Relaxed structures from a DFT study of Pd on Al's site at the 1/2⟨110⟩ 60° dislocation in Al (Fm-3m)

They can include metastable forms and reference structures, such as a clean host or a free molecule. Learned potentials proposed many of the starting structures, and made any amorphous part.

The defect in the dipole's cell (Al629Pd), relaxed in PBEsol with the first 423 atoms held:
630
Lattice="43.3893 0 -0.7098 1.2841 27.7781 0.7352 0 0 8.5178" pbc="T T T"
Al 25.912 0.876 -0.267
Al 20.826 1.059 -0.305
Al 42.283 10.453 -0.291
Al 39.009 12.646 -0.262
Al 30.989 0.85 -0.162
Al 27.617 3.15 -0.191
Al 22.583 3.271 -0.233
Al 24.313 5.518 -0.17
Al 40.767 8.048 -0.192
Al 37.442 10.248 -0.186
Al 36.067 0.99 -0.058
Al 32.639 3.179 -0.118
Al 37.671 3.33 -0.068
Al 29.294 5.449 -0.14
Al 34.268 5.519 -0.109
Al 39.254 5.678 -0.104
Al 35.867 7.873 -0.133
Al 41.154 1.187 -0.003
Al 42.734 3.523 -0.03
Al 2.209 8.272 0.344
Al 3.698 10.674 0.251
Al 0.896 5.864 0.652
Al 35.736 26.431 0.666
Al 2.873 1.386 0.794
Al 4.491 3.717 0.83
Al 39.265 24.295 0.781
Al 44.328 24.488 0.819
Al 40.845 26.63 0.753
Al 41.233 19.77 0.943
Al 42.745 22.14 0.854
Al 8.019 1.49 0.991
Al 42.991 15.171 1.014
Al 39.718 17.365 1.043
Al 23.372 0.953 1.127
Al 18.273 1.177 1.109
Al 13.153 1.408 1.09
Al 9.747 3.768 1.118
Al 6.125 5.994 1.135
Al 41.42 12.756 1.096
Al 28.449 0.841 1.194
Al 25.104 3.194 1.203
Al 20.053 3.373 1.179
Al 14.944 3.61 1.175
Al 21.814 5.596 1.242
Al 43.195 8.152 1.166
Al 39.868 10.345 1.187
Al 33.527 0.907 1.316
Al 30.129 3.143 1.265
Al 35.153 3.246 1.332
Al 26.805 5.466 1.262
Al 31.78 5.468 1.298
Al 36.758 5.592 1.316
Al 16.768 5.804 1.251
Al 41.759 5.77 1.322
Al 11.492 6.012 1.274
Al 18.676 8.045 1.302
Al 38.322 7.954 1.264
Al 13.914 8.303 1.338
Al 38.609 1.086 1.392
Al 40.196 3.424 1.367
Al 9.278 8.399 1.398
Al 15.6 10.571 1.396
Al 10.841 10.766 1.463
Al 12.485 13.056 1.479
Al 14.131 15.335 1.505
Al 9.285 15.421 1.545
Al 15.8 17.611 1.541
Al 2.543 26.828 1.519
Al 4.59 8.361 1.597
Al 6.091 10.733 1.584
Al 7.673 13.087 1.55
Al 4.438 15.35 1.617
Al 1.169 17.57 1.647
Al 6.042 17.709 1.586
Al 10.927 17.733 1.557
Al 2.744 19.945 1.594
Al 12.593 20.028 1.586
Al 7.667 20.05 1.58
Al 4.342 22.299 1.57
Al 14.298 22.302 1.631
Al 9.317 22.37 1.6
Al 5.97 24.639 1.578
Al 7.621 26.969 1.622
Al 2.851 12.971 1.67
Al 16.026 24.549 1.694
Al 10.992 24.67 1.651
Al 12.698 26.944 1.728
Al 1.298 10.569 1.763
Al 17.784 26.762 1.766
Al 1.9 3.621 2.147
Al 38.295 26.529 2.14
Al 0.314 1.288 2.159
Al 3.465 5.945 2.217
Al 36.709 24.197 2.152
Al 41.802 24.394 2.223
Al 43.389 26.731 2.198
Al 5.437 1.463 2.298
Al 43.678 19.864 2.326
Al 40.24 22.048 2.268
Al 7.12 3.751 2.441
Al 43.83 12.869 2.449
Al 42.132 17.473 2.403
Al 20.826 1.059 2.534
Al 15.714 1.298 2.523
Al 10.59 1.477 2.476
Al 42.283 10.453 2.548
Al 40.58 15.061 2.495
Al 25.912 0.876 2.572
Al 27.617 3.15 2.649
Al 22.583 3.271 2.606
Al 17.508 3.488 2.596
Al 12.357 3.721 2.583
Al 40.767 8.048 2.648
Al 39.009 12.646 2.577
Al 30.989 0.85 2.677
Al 32.639 3.179 2.722
Al 29.294 5.449 2.7
Al 24.312 5.518 2.669
Al 34.268 5.519 2.73
Al 19.304 5.694 2.663
Al 39.254 5.678 2.736
Al 14.176 5.92 2.684
Al 8.78 6.023 2.666
Al 35.867 7.873 2.706
Al 16.274 8.166 2.736
Al 37.442 10.248 2.653
Al 36.067 0.99 2.781
Al 41.154 1.187 2.837
Al 37.671 3.33 2.771
Al 42.734 3.523 2.809
Al 11.592 8.408 2.785
Al 17.988 10.436 2.791
Al 13.221 10.698 2.846
Al 6.946 8.365 2.88
Al 8.466 10.761 2.934
Al 14.886 12.964 2.875
Al 10.078 13.096 2.929
Al 16.541 15.235 2.907
Al 11.711 15.399 2.942
Al 5.264 13.044 3.023
Al 6.861 15.402 2.995
Al 3.602 17.651 3.031
Al 8.484 17.739 2.988
Al 13.367 17.689 2.969
Al 5.204 20.01 3.003
Al 15.051 19.967 3.008
Al 10.131 20.057 3.002
Al 1.852 22.226 2.984
Al 6.83 22.35 3.002
Al 11.806 22.353 3.037
Al 3.457 24.572 2.968
Al 8.481 24.676 3.034
Al 5.082 26.911 2.983
Al 3.698 10.674 3.091
Al 2.017 15.271 3.087
Al 16.796 22.224 3.058
Al 18.557 24.448 3.121
Al 13.506 24.626 3.097
Al 10.161 26.978 3.105
Al 2.209 8.272 3.184
Al 20.337 26.644 3.191
Al 15.237 26.868 3.173
Al 0.896 5.864 3.491
Al 35.736 26.431 3.505
Al 2.873 1.386 3.633
Al 39.265 24.295 3.62
Al 40.845 26.63 3.592
Al 4.491 3.717 3.669
Al 42.745 22.14 3.694
Al 44.328 24.488 3.658
Al 8.019 1.49 3.83
Al 41.233 19.77 3.782
Al 18.273 1.177 3.948
Al 13.153 1.408 3.929
Al 41.42 12.756 3.935
Al 42.991 15.171 3.853
Al 39.718 17.365 3.882
Al 28.449 0.841 4.033
Al 23.372 0.953 3.966
Al 25.104 3.194 4.042
Al 20.053 3.373 4.018
Al 14.944 3.61 4.014
Al 9.747 3.768 3.958
Al 6.125 5.994 3.974
Al 43.195 8.152 4.005
Al 39.868 10.345 4.027
Al 30.129 3.143 4.105
Al 26.805 5.466 4.102
Al 31.78 5.468 4.137
Al 21.814 5.596 4.082
Al 16.768 5.804 4.09
Al 11.492 6.012 4.114
Al 18.676 8.045 4.142
Al 38.322 7.954 4.104
Al 33.527 0.907 4.155
Al 38.609 1.086 4.231
Al 35.153 3.246 4.171
Al 40.196 3.424 4.206
Al 36.758 5.592 4.155
Al 41.759 5.77 4.161
Al 13.914 8.303 4.177
Al 9.278 8.399 4.238
Al 15.6 10.571 4.235
Al 10.841 10.766 4.302
Al 12.485 13.056 4.318
Al 14.131 15.335 4.344
Al 4.59 8.361 4.436
Al 6.091 10.733 4.423
Al 7.673 13.087 4.389
Al 9.285 15.421 4.384
Al 15.8 17.611 4.38
Al 6.042 17.709 4.425
Al 10.927 17.733 4.397
Al 2.744 19.945 4.433
Al 12.593 20.028 4.425
Al 7.667 20.05 4.419
Al 4.342 22.299 4.409
Al 9.317 22.37 4.44
Al 5.97 24.639 4.417
Al 2.543 26.828 4.358
Al 2.851 12.971 4.509
Al 4.438 15.35 4.456
Al 1.169 17.57 4.487
Al 14.298 22.302 4.47
Al 16.026 24.549 4.533
Al 10.992 24.67 4.49
Al 7.621 26.969 4.461
Al 1.298 10.569 4.602
Al 17.784 26.762 4.605
Al 12.698 26.944 4.567
Al 0.314 1.288 4.998
Al 1.9 3.621 4.986
Al 36.709 24.197 4.991
Al 38.295 26.529 4.98
Al 43.389 26.731 5.037
Al 5.437 1.463 5.137
Al 3.465 5.945 5.056
Al 40.24 22.048 5.107
Al 41.802 24.394 5.062
Al 42.132 17.473 5.243
Al 43.678 19.864 5.165
Al 10.59 1.477 5.316
Al 7.12 3.751 5.281
Al 43.83 12.869 5.289
Al 40.58 15.061 5.334
Al 25.912 0.876 5.411
Al 20.826 1.059 5.374
Al 15.714 1.298 5.362
Al 22.583 3.271 5.445
Al 17.508 3.488 5.436
Al 12.357 3.721 5.422
Al 42.283 10.453 5.387
Al 39.009 12.646 5.417
Al 30.989 0.85 5.516
Al 27.617 3.15 5.488
Al 29.294 5.449 5.539
Al 24.312 5.518 5.508
Al 19.304 5.694 5.502
Al 14.176 5.92 5.523
Al 8.78 6.023 5.506
Al 35.867 7.873 5.545
Al 40.767 8.048 5.487
Al 37.442 10.248 5.493
Al 36.067 0.99 5.62
Al 32.639 3.179 5.561
Al 37.671 3.33 5.61
Al 42.734 3.523 5.648
Al 34.268 5.519 5.57
Al 39.254 5.678 5.575
Al 16.274 8.166 5.576
Al 11.592 8.408 5.624
Al 17.988 10.436 5.63
Al 41.154 1.187 5.676
Al 6.946 8.365 5.72
Al 13.221 10.698 5.685
Al 14.886 12.964 5.714
Al 16.541 15.235 5.746
Al 8.466 10.761 5.773
Al 10.078 13.096 5.768
Al 6.861 15.402 5.835
Al 11.711 15.399 5.781
Al 8.484 17.739 5.827
Al 13.367 17.689 5.809
Al 5.204 20.01 5.842
Al 15.051 19.967 5.847
Al 10.131 20.057 5.841
Al 1.852 22.226 5.823
Al 6.83 22.35 5.841
Al 3.457 24.572 5.807
Al 5.082 26.911 5.823
Al 3.698 10.674 5.93
Al 5.264 13.044 5.863
Al 2.017 15.271 5.926
Al 3.602 17.651 5.871
Al 16.796 22.224 5.897
Al 11.806 22.353 5.877
Al 13.506 24.626 5.936
Al 8.481 24.676 5.873
Al 10.161 26.978 5.945
Al 2.209 8.272 6.023
Al 18.557 24.448 5.96
Al 20.337 26.644 6.031
Al 15.237 26.868 6.012
Al 0.896 5.864 6.33
Al 35.736 26.431 6.344
Al 40.845 26.63 6.432
Al 2.873 1.386 6.472
Al 4.491 3.717 6.508
Al 42.745 22.14 6.533
Al 39.265 24.295 6.459
Al 44.328 24.488 6.497
Al 41.233 19.77 6.622
Al 8.019 1.49 6.669
Al 42.991 15.171 6.692
Al 39.718 17.365 6.722
Al 23.372 0.953 6.806
Al 18.273 1.177 6.787
Al 13.153 1.408 6.769
Al 9.747 3.768 6.797
Al 6.125 5.994 6.814
Al 43.195 8.152 6.845
Al 41.42 12.756 6.775
Al 28.449 0.841 6.873
Al 30.129 3.143 6.944
Al 25.104 3.194 6.882
Al 20.053 3.373 6.858
Al 14.944 3.61 6.853
Al 26.805 5.466 6.941
Al 21.814 5.596 6.921
Al 16.768 5.804 6.929
Al 38.322 7.954 6.943
Al 39.868 10.345 6.866
Al 33.527 0.907 6.995
Al 35.153 3.246 7.01
Al 40.196 3.424 7.046
Al 31.78 5.468 6.976
Al 36.758 5.592 6.995
Al 41.759 5.77 7
Al 11.493 6.012 6.953
Al 18.676 8.045 6.981
Al 13.914 8.303 7.016
Al 38.609 1.086 7.071
Al 9.278 8.399 7.077
Al 15.6 10.571 7.074
Al 10.841 10.766 7.142
Al 7.673 13.087 7.228
Al 12.485 13.056 7.157
Al 14.131 15.335 7.183
Al 9.285 15.421 7.223
Al 15.8 17.611 7.219
Al 10.927 17.733 7.236
Al 4.342 22.299 7.248
Al 2.543 26.828 7.197
Al 4.59 8.361 7.275
Al 6.091 10.733 7.262
Al 2.851 12.971 7.348
Al 4.438 15.35 7.295
Al 1.169 17.57 7.326
Al 6.042 17.709 7.265
Al 2.744 19.945 7.273
Al 12.593 20.028 7.264
Al 7.667 20.05 7.258
Al 14.298 22.302 7.31
Al 9.317 22.37 7.279
Al 5.97 24.639 7.256
Al 10.992 24.67 7.33
Al 7.621 26.969 7.301
Al 1.298 10.569 7.442
Al 16.026 24.549 7.372
Al 17.784 26.762 7.445
Al 12.698 26.944 7.406
Al 0.314 1.288 7.838
Al 1.9 3.621 7.826
Al 36.709 24.197 7.831
Al 38.295 26.529 7.819
Al 3.465 5.945 7.895
Al 40.24 22.048 7.947
Al 41.802 24.394 7.901
Al 43.389 26.731 7.876
Al 5.437 1.463 7.977
Al 43.678 19.864 8.005
Al 7.12 3.751 8.12
Al 43.83 12.869 8.128
Al 42.132 17.473 8.082
Al 15.714 1.298 8.202
Al 10.59 1.477 8.155
Al 40.58 15.061 8.174
Al 17.508 3.488 8.275
Al 12.357 3.721 8.262
Al 19.304 5.694 8.341
Al 8.78 6.023 8.345
Al 14.176 5.92 8.362
Al 16.274 8.166 8.415
Al 11.592 8.408 8.464
Al 17.988 10.436 8.47
Al 13.221 10.698 8.524
Al 6.946 8.365 8.559
Al 8.466 10.761 8.613
Al 14.886 12.964 8.553
Al 10.078 13.096 8.607
Al 16.541 15.235 8.586
Al 11.711 15.399 8.621
Al 13.367 17.689 8.648
Al 3.457 24.572 8.647
Al 5.264 13.044 8.702
Al 6.861 15.402 8.674
Al 3.602 17.651 8.71
Al 8.484 17.739 8.667
Al 5.204 20.01 8.681
Al 15.051 19.967 8.687
Al 10.131 20.057 8.68
Al 1.852 22.226 8.663
Al 16.796 22.224 8.737
Al 6.83 22.35 8.681
Al 11.806 22.353 8.716
Al 8.481 24.676 8.713
Al 5.082 26.911 8.662
Al 2.017 15.271 8.766
Al 18.557 24.448 8.8
Al 13.506 24.626 8.776
Al 10.161 26.978 8.784
Al 20.337 26.644 8.87
Al 15.237 26.868 8.852
Al 34.178 12.466 -0.157
Al 26.019 7.791 -0.127
Al 30.945 7.767 -0.12
Al 21.11 7.942 -0.125
Al 27.685 10.092 -0.099
Al 32.569 10.109 -0.127
Al 22.815 10.215 -0.08
Al 29.326 12.409 -0.086
Al 30.963 14.709 -0.094
Al 24.484 12.488 -0.045
Al 26.145 14.784 -0.023
Al 29.315 19.388 0.064
Al 24.695 19.545 0.128
Al 27.121 21.781 0.187
Al 28.857 24.049 0.348
Al 23.667 24.213 0.288
Al 32.478 21.815 0.351
Al 25.459 26.413 0.374
Al 30.589 26.326 0.477
Al 34.117 24.098 0.637
Al 37.715 21.954 0.81
Al 38.171 14.95 1.141
Al 36.396 19.55 1.112
Al 36.595 12.548 1.212
Al 34.907 17.147 1.207
Al 28.479 7.761 1.296
Al 33.407 7.808 1.297
Al 23.561 7.856 1.291
Al 25.249 10.133 1.33
Al 30.127 10.079 1.309
Al 35.009 10.167 1.268
Al 31.756 12.411 1.303
Al 33.355 14.769 1.276
Al 30.112 17.044 1.339
Al 20.393 10.318 1.352
Al 26.906 12.436 1.354
Al 22.072 12.593 1.392
Al 17.279 12.839 1.433
Al 28.532 14.741 1.351
Al 23.744 14.868 1.421
Al 25.428 17.126 1.422
Al 31.642 19.434 1.418
Al 18.94 15.113 1.466
Al 20.63 17.386 1.507
Al 27.026 19.386 1.502
Al 22.341 19.66 1.566
Al 17.504 19.88 1.587
Al 29.825 21.796 1.642
Al 24.425 21.907 1.622
Al 19.305 22.126 1.639
Al 26.257 24.097 1.719
Al 21.101 24.334 1.705
Al 28.021 26.345 1.827
Al 22.896 26.524 1.778
Al 31.488 24.063 1.875
Al 33.171 26.355 2.004
Al 35.146 21.872 2.091
Al 38.803 19.665 2.422
Al 37.31 17.25 2.536
Al 35.76 14.85 2.631
Al 26.018 7.791 2.715
Al 30.943 7.77 2.72
Al 21.11 7.941 2.713
Al 27.685 10.085 2.738
Al 32.568 10.108 2.714
Al 34.175 12.467 2.681
Al 30.93 14.737 2.737
Al 32.508 17.08 2.71
Al 34.011 19.455 2.697
Al 22.813 10.212 2.758
Al 29.329 12.397 2.75
Al 24.482 12.485 2.793
Al 19.672 12.709 2.832
Al 26.125 14.757 2.826
Al 27.773 17.049 2.795
Al 21.334 14.985 2.864
Al 23.023 17.256 2.9
Al 18.224 17.507 2.947
Al 29.323 19.425 2.906
Al 24.711 19.514 2.963
Al 19.939 19.775 3.001
Al 27.099 21.796 3.032
Al 21.84 22.019 3.05
Al 23.668 24.211 3.129
Al 32.492 21.824 3.191
Al 28.856 24.049 3.187
Al 25.46 26.41 3.213
Al 30.59 26.325 3.314
Al 34.12 24.102 3.475
Al 37.712 21.953 3.65
Al 38.17 14.95 3.981
Al 34.905 17.144 4.047
Al 36.395 19.546 3.952
Al 28.481 7.764 4.137
Al 33.407 7.808 4.136
Al 23.559 7.854 4.131
Al 30.127 10.082 4.149
Al 35.01 10.167 4.107
Al 31.753 12.42 4.141
Al 36.594 12.547 4.051
Al 33.343 14.772 4.113
Al 25.246 10.132 4.169
Al 20.392 10.315 4.192
Al 26.905 12.416 4.195
Al 22.072 12.589 4.232
Al 28.529 14.734 4.205
Al 30.122 17.062 4.202
Al 17.281 12.841 4.272
Al 23.724 14.859 4.261
Al 18.944 15.116 4.307
Al 25.408 17.116 4.288
Al 20.633 17.386 4.347
Al 31.66 19.445 4.254
Al 27.023 19.387 4.361
Al 22.348 19.661 4.408
Al 17.504 19.881 4.426
Al 29.826 21.799 4.481
Al 24.424 21.896 4.462
Al 19.305 22.127 4.479
Al 21.102 24.334 4.545
Al 26.255 24.089 4.563
Al 22.896 26.524 4.617
Al 31.493 24.064 4.715
Al 28.019 26.339 4.665
Al 33.172 26.356 4.843
Al 35.145 21.873 4.93
Al 38.803 19.665 5.262
Al 37.309 17.25 5.375
Al 34.175 12.468 5.521
Al 35.759 14.85 5.467
Al 34.015 19.456 5.539
Al 26.018 7.791 5.553
Al 30.942 7.77 5.558
Al 21.109 7.941 5.553
Al 27.685 10.083 5.581
Al 32.569 10.109 5.551
Al 22.813 10.211 5.599
Al 29.329 12.395 5.591
Al 24.481 12.484 5.634
Al 30.928 14.739 5.594
Al 26.124 14.751 5.643
Al 32.512 17.08 5.553
Al 19.673 12.71 5.671
Al 21.335 14.985 5.708
Al 27.767 17.045 5.696
Al 23.021 17.256 5.745
Al 29.328 19.428 5.731
Al 18.224 17.507 5.787
Al 24.713 19.516 5.822
Al 19.939 19.774 5.838
Al 27.106 21.788 5.882
Al 21.839 22.019 5.892
Al 32.49 21.818 6.032
Al 28.861 24.048 6.027
Al 23.667 24.213 5.965
Al 25.459 26.409 6.052
Al 30.591 26.324 6.155
Al 34.119 24.101 6.315
Al 37.714 21.955 6.49
Al 38.17 14.951 6.819
Al 36.399 19.548 6.793
Al 35.009 10.167 6.946
Al 36.595 12.549 6.891
Al 34.909 17.146 6.887
Al 28.479 7.761 6.976
Al 33.407 7.809 6.975
Al 23.562 7.855 6.971
Al 25.25 10.132 7.009
Al 30.125 10.077 6.99
Al 20.394 10.318 7.032
Al 26.905 12.433 7.037
Al 31.755 12.412 6.981
Al 33.354 14.77 6.953
Al 22.073 12.592 7.072
Al 17.28 12.839 7.111
Al 28.534 14.734 7.058
Al 23.743 14.864 7.104
Al 18.941 15.113 7.148
Al 25.418 17.116 7.145
Al 30.115 17.051 7.063
Al 31.645 19.437 7.095
Al 20.63 17.386 7.189
Al 27.032 19.356 7.222
Al 22.34 19.66 7.245
Al 17.503 19.881 7.265
Al 29.821 21.79 7.327
Al 24.42 21.913 7.299
Al 19.304 22.126 7.318
Al 26.259 24.095 7.403
Al 21.101 24.335 7.384
Al 28.021 26.344 7.506
Al 22.896 26.524 7.457
Al 31.487 24.061 7.551
Al 33.17 26.354 7.683
Al 35.139 21.868 7.771
Al 38.805 19.665 8.102
Al 37.312 17.25 8.215
Al 35.76 14.85 8.308
Al 32.503 17.073 8.392
Al 34.003 19.45 8.377
Al 19.672 12.712 8.51
Al 21.344 14.987 8.546
Pd 27.772 16.97 8.481
Al 23.034 17.261 8.582
Al 18.221 17.508 8.626
Al 19.939 19.775 8.678
Al 21.837 22.021 8.729
